Computed values

hexagonal Tl3Fe2Cl9 in P6_3mc (transition: Curie) was studied in r2SCAN+U+rVV10 fit to orders, where its mean-field Curie temperature by the fit to orders equals 267 K, its Curie-Weiss temperature by the fit to orders equals -353 K and its magnon bandwidth by the fit to orders equals 26 meV. tetragonal Y2ScH6 in I4/mmm was studied in r2SCAN, where its calculated band gap equals 0.0 eV. K2PdBr3Cl in Amm2 was studied in r2SCAN+rVV10, where its net moment equals 0.0 μB/atom. Within PBE+U, cubic CrO(OH) (chromium oxyhydroxide) in P2_13 is found to have an energy of formation of -1.8 eV/atom. Experimentally, Cr2O3(H2O) (phase not stated) has a formation enthalpy of -358 kcal/mol (298 K). Tl2SeO4 in C2 was studied in r2SCAN+rVV10, where its energy of formation equals -0.9 eV/atom. In the lab, Tl2SeO4 (Pnma) shows a formation enthalpy of -151 kcal/mol, or -0.935 eV/atom (298 K). Within PBE, Ni3Si in Pm-3m is found to have an energy of formation of -0.5 eV/atom. Measurements on it find a formation enthalpy of -35.5 kcal/mol, or -0.385 eV/atom (298 K). monoclinic Cs2NiO3 in C2/m was studied in r2SCAN+U, where its largest atomic moment equals 1.93 μB, its magnetisation equals 0.00 T and its lead of parallel spins over the best other order equals -7 meV per magnetic atom. Within r2SCAN, Sr3Pb2O7 in Cmc21 is found to have an energy of formation of -2.1 eV/atom.